Calculated properties

## Ga dangling bond (backed by two As and one O) with Si in place of the Ga near the interface of Al2O3 on cation-terminated In0.5Ga0.5As(001), in In$_{0.5}$Ga$_{0.5}$As, 0.3 Å from the lower cation-terminated In$_{0.5}$Ga$_{0.5}$As(001)/Al$_{2}$O$_{3}$ interface (no. 2)
TASK results
remark: one site in one model; shallow levels aren't counted
stable charge state at the VBM of In$_{0.5}$Ga$_{0.5}$As: 2 e
stable charge state at the CBM of In$_{0.5}$Ga$_{0.5}$As: 0.00 e

## amorphous InGaZnO4 with 6.9 OH per nm², C atom (bonded to 3 H and C) of intact adsorbed Pt(MeCp)Me3, coverage 0.86 per nm²
PBEsol ΔSCF on r2SCAN+rVV10 geometries results
remark: its lab check passed, but had no case like this; one small patch, and a learned potential made the glass; the surface is metastable, as it has a lower form; partly dissociated, with a bond stretched by over 18%; a bond of the surface opens
BE(C 1s) relative to E$_{vac}$ of the surface prior to adsorption (single-line experimental calibration): 289.64 eV

## polar orthorhombic hafnium oxide [Pca2$_{1}$, #29], nearest-neighbor H$_\text{i}$–F$_\text{O}$ pair, charge -1, spin 1/2, on the O site with 3 Hf at a mean 2.10 Å, about C1 symmetry, nucleus: Hf with 7 O at 2.03 to 2.26 Å, 5.88 Å from the atom with the most spin
r2SCAN on HSE06 geometries results
remark: hardly checked against measurements for such a metal; this charge is never the stable one; the electron may be partly the host's own; the orbital term is left out, and may be large; the isotropic part lacks core polarization
Hf-177 isotropic HFCC: 23.0 MHz
axial part (A∥ − A$_{iso}$)/2 of the ¹⁷⁷Hf hyperfine tensor: 0.41 MHz

## Sb migration along the hcp Ru (10$\bar{1}$1)[1$\bar{2}$10] symmetric tilt GB
RPBE results
remark: the same calculation in r2SCAN missed its lab check
energy change on segregation from the lowest-energy site in bulk Ru (negative if energetically favourable): -0.29 eV

## amorphous GaZnO_x (Ga/Zn = 1/1), O atom (neighbours Ga at 1.85 Å (which has 3 O), Ga at 1.87 Å (4 O), Zn at 1.94 Å (4 O); 2.4 Å from the defect) at an O vacancy with one H 3.2 Å away (charge 0; as H on metal; the missing O was bonded to 2 Ga and 1 Zn; the metals nearest to the vacant site are Ga at 1.6 Å, Zn at 1.7 Å, Zn at 2.6 Å, Ga at 3.1 Å and Ga at 3.2 Å)
HSE06 on r2SCAN geometries results
remark: a learned potential made the glass; this form is never the stable one in HSE06
s contribution to the local spin moment in the PAW sphere: 0.002 electrons
p-orbital spin population in the atom's PAW sphere: 0.037 electrons

## HCHO on the (111) surface of rhodium precovered with 9.9 CO species per nm², simulation cell of 1.01 nm² in the surface plane
optB88-vdW//rev-vdW-DF2 results
remark: the same calculation in rev-vdW-DF2 missed its lab check on clean surfaces
adsorption energy ΔE$_{ads}$ (exothermic negative): -0.86 eV
change in adsorption energy relative to the clean surface (positive = weaker binding): 0.25 eV

## gaseous WH2Br3
ωB97X-D3(BJ) results
electric dipole moment: 0.55 D

## the gas-phase ion-pair formation e⁻ + Ti(NHtBu)(OMe)3 → Ti(NHtBu)(OMe)2⁺ + OCH3⁻ + e⁻
B2GP-PLYP-D3(BJ)//ωB97X-D3(BJ) results
remark: not checked against measurements
thermochemical reaction threshold ΔE(0 K): 8.73 eV

## second TS of Si-O bond breaking in the low-k organosilicate model cluster Si(CH$_{3}$)(OH)$_{2}$-OSiH$_{3}$ by OH⁻ in aqueous solution, 2 further explicit waters, etchant at 1 mol/L, associative path; at this point: Si-O breaks
ωB97M-V/SMD//B3LYP-D4 results
WBI of the Si–O bond to the leaving group: 0.26
intrinsic atomic orbital (IAO) charge on the Si center: 1.78 e
IAO charge q(O) of the leaving atom: -1.05 e

## wurtzite Zn$_{0.67}$Mg$_{0.33}$O:Sn with 4.17% cation-site substitution and 4.17% of cation sites vacant for charge compensation, σ = 0, Zn$_{28}$Mg$_{16}$Sn$_{2}$O$_{48}$ SQS (one configuration), lowest path found for P reversal of 48 f.u., no constraint on the path
LDA results
remark: not checked against measurements
switching barrier E$_{b}$: 15.6 meV per formula unit

## gas-phase reaction Pt(CO)3(PF3) → Pt(CO)2(PF3) + CO
a collision-limit estimate on r2SCAN-D4//PBE0-D3(BJ) results
remark: not checked against measurements
common logarithm of an upper bound on the high-pressure-limit rate constant in s⁻¹ at 200 °C: 9.0
common logarithm of an upper bound on the high-pressure-limit rate constant in s⁻¹ at 300 °C: 10.6
common logarithm of an upper bound on the high-pressure-limit rate constant in s⁻¹ at 400 °C: 11.8

## atomic F adsorbed on Ru/Si-terminated CsCl-type RuSi(110) precovered with 4.1 F per nm², simulation cell of 0.97 nm² in the surface plane
rev-vdW-DF2 results
net atoms-in-molecules (AIM) charge of the adsorbate: -0.84 e
work function change upon adsorption, ΔΦ: 0.21 eV
ω$_{max}$ of the adsorbate (harmonic): 612 1/cm